Simulation summary

HISS run on Ni4CoSc5 (P4/mmm), (110)-oriented surface, slab thickness = 4.4 Å finished: density of states within about 0.2 eV of the Fermi level = 0.470 states/eV per atom, spin polarisation near the Fermi level = -18.04 %, largest spin moment on one atom = 1.642 μB